First-principles data

| crystal | system | method | remark | result |
|---|---|---|---|---|
| an isolated pair of neutral Ge and Lu atoms | lowest electronic state found, relative to the separate atoms | scalar-relativistic Hartree-Fock | not checked against measurements | potential energy of interaction with the atoms 0.8 Å apart 458.1 eV; potential energy of interaction with the atoms 0.9 Å apart 280.1 eV; potential energy of interaction with the atoms 1 Å apart 177.2 eV; potential energy of interaction with the atoms 1.1 Å apart 113.8 eV; potential energy of interaction with the atoms 1.2 Å apart 73.79 eV; potential energy of interaction with the atoms 1.3 Å apart 48.31 eV |
| an isolated pair of neutral K and Se atoms | lowest electronic state found, relative to the separate atoms | scalar-relativistic PBE0 | not checked against measurements | potential energy of interaction with the atoms 0.2 Å apart 11797.9 eV; potential energy of interaction with the atoms 0.25 Å apart 7202.0 eV; potential energy of interaction with the atoms 0.3 Å apart 4677.7 eV; potential energy of interaction with the atoms 0.35 Å apart 3215.5 eV; potential energy of interaction with the atoms 0.4 Å apart 2315.2 eV; potential energy of interaction with the atoms 0.45 Å apart 1686.5 eV |
| an isolated pair of neutral He and O atoms | lowest electronic state found, relative to the separate atoms | scalar-relativistic ωB97M-V | not checked against measurements | potential energy of interaction with the atoms 2 Å apart 0.121 eV; potential energy of interaction with the atoms 2.2 Å apart 0.046 eV; potential energy of interaction with the atoms 2.4 Å apart 0.015 eV |
| free pair of neutral fluorine and vanadium atoms | zero of energy at infinitely separated atoms, lowest electronic state obtained | scalar-relativistic ωB97M-V | not checked against measurements | potential energy of interaction with the atoms 1.5 Å apart -4.016 eV |
| free pair of neutral niobium and lutetium atoms | zero of energy at infinitely separated atoms, lowest electronic state obtained | scalar-relativistic ωB97M-V | not checked against measurements | potential energy of interaction with the atoms 0.35 Å apart 9789.5 eV; potential energy of interaction with the atoms 0.4 Å apart 6704.3 eV; potential energy of interaction with the atoms 0.45 Å apart 4712.5 eV; potential energy of interaction with the atoms 0.5 Å apart 3332.6 eV; potential energy of interaction with the atoms 0.6 Å apart 1732.5 eV; potential energy of interaction with the atoms 0.7 Å apart 977.4 eV |
| isolated Na⁰–Na⁰ atom pair | zero of energy at infinitely separated atoms, lowest electronic state obtained | scalar-relativistic CCSD(T) | not checked against measurements | potential energy of interaction with the atoms 1.4 Å apart 5.620 eV; potential energy of interaction with the atoms 1.5 Å apart 3.801 eV; potential energy of interaction with the atoms 1.6 Å apart 2.615 eV; potential energy of interaction with the atoms 1.8 Å apart 1.232 eV; potential energy of interaction with the atoms 2 Å apart 0.460 eV; potential energy of interaction with the atoms 2.2 Å apart -0.036 eV |
| an isolated pair of neutral Li and Si atoms | lowest electronic state found, relative to the separate atoms | scalar-relativistic MP2 | not checked against measurements | potential energy of interaction with the atoms 0.25 Å apart 697.2 eV; potential energy of interaction with the atoms 0.3 Å apart 500.8 eV; potential energy of interaction with the atoms 0.35 Å apart 371.6 eV; potential energy of interaction with the atoms 0.4 Å apart 277.3 eV; potential energy of interaction with the atoms 0.45 Å apart 207.6 eV; potential energy of interaction with the atoms 0.5 Å apart 156.4 eV |
| an isolated pair of neutral Ag and Au atoms | lowest electronic state found, relative to the separate atoms | scalar-relativistic ωB97M-V | not checked against measurements | potential energy of interaction with the atoms 0.9 Å apart 465.2 eV; potential energy of interaction with the atoms 1 Å apart 295.4 eV; potential energy of interaction with the atoms 1.1 Å apart 191.1 eV; potential energy of interaction with the atoms 1.2 Å apart 124.8 eV; potential energy of interaction with the atoms 1.3 Å apart 81.32 eV; potential energy of interaction with the atoms 1.4 Å apart 52.95 eV |
| free pair of neutral sulfur and xenon atoms | zero of energy at infinitely separated atoms, lowest electronic state obtained | scalar-relativistic CCSD(T) | not checked against measurements | potential energy of interaction with the atoms 2.6 Å apart 0.765 eV; potential energy of interaction with the atoms 2.8 Å apart 0.437 eV; potential energy of interaction with the atoms 3 Å apart 0.212 eV; potential energy of interaction with the atoms 3.25 Å apart 0.072 eV |
| free pair of neutral neon and gallium atoms | zero of energy at infinitely separated atoms, lowest electronic state obtained | scalar-relativistic LDA | not checked against measurements | potential energy of interaction with the atoms 0.15 Å apart 10379.8 eV; potential energy of interaction with the atoms 0.2 Å apart 5937.5 eV; potential energy of interaction with the atoms 0.25 Å apart 3789.6 eV; potential energy of interaction with the atoms 0.3 Å apart 2503.7 eV; potential energy of interaction with the atoms 0.35 Å apart 1686.7 eV; potential energy of interaction with the atoms 0.4 Å apart 1171.3 eV |
| free pair of neutral gallium and zirconium atoms | zero of energy at infinitely separated atoms, lowest electronic state obtained | scalar-relativistic r2SCAN | not checked against measurements; r2SCAN's free Zr atom has a configuration that isn't the lowest in CCSD(T) | potential energy of interaction with the atoms 1.6 Å apart 10.85 eV; potential energy of interaction with the atoms 1.8 Å apart 3.959 eV; potential energy of interaction with the atoms 2 Å apart 0.777 eV; potential energy of interaction with the atoms 2.2 Å apart -1.092 eV; potential energy of interaction with the atoms 2.4 Å apart -1.858 eV |
| free pair of neutral indium and osmium atoms | zero of energy at infinitely separated atoms, lowest electronic state obtained | scalar-relativistic CCSD(T) | not checked against measurements; lacks spin-orbit coupling, which matters here | potential energy of interaction with the atoms 2.2 Å apart -0.679 eV; potential energy of interaction with the atoms 2.4 Å apart -1.815 eV |
| free pair of neutral calcium and iridium atoms | zero of energy at infinitely separated atoms, lowest electronic state obtained | scalar-relativistic ωB97M-V | not checked against measurements; lacks spin-orbit coupling, which matters here | potential energy of interaction with the atoms 1.6 Å apart 4.888 eV; potential energy of interaction with the atoms 1.8 Å apart 0.400 eV; potential energy of interaction with the atoms 2 Å apart -1.086 eV |
| an isolated pair of neutral H and Ti atoms | lowest electronic state found, relative to the separate atoms | scalar-relativistic Hartree-Fock | not checked against measurements | potential energy of interaction with the atoms 1.2 Å apart 2.228 eV; potential energy of interaction with the atoms 1.3 Å apart 0.783 eV; potential energy of interaction with the atoms 1.4 Å apart -0.229 eV |
| an isolated pair of neutral Fe and Pb atoms | lowest electronic state found, relative to the separate atoms | scalar-relativistic Hartree-Fock | not checked against measurements; lacks spin-orbit coupling, which matters here | potential energy of interaction with the atoms 1.6 Å apart 18.19 eV; potential energy of interaction with the atoms 1.8 Å apart 8.310 eV; potential energy of interaction with the atoms 2 Å apart 3.385 eV; potential energy of interaction with the atoms 2.2 Å apart 1.081 eV; potential energy of interaction with the atoms 2.4 Å apart 0.028 eV |
| free pair of neutral sodium and arsenic atoms | zero of energy at infinitely separated atoms, lowest electronic state obtained | scalar-relativistic Hartree-Fock | not checked against measurements | potential energy of interaction with the atoms 0.2 Å apart 6961.9 eV; potential energy of interaction with the atoms 0.25 Å apart 4427.4 eV; potential energy of interaction with the atoms 0.3 Å apart 2903.7 eV; potential energy of interaction with the atoms 0.35 Å apart 1971.9 eV; potential energy of interaction with the atoms 0.4 Å apart 1379.8 eV; potential energy of interaction with the atoms 0.45 Å apart 994.1 eV |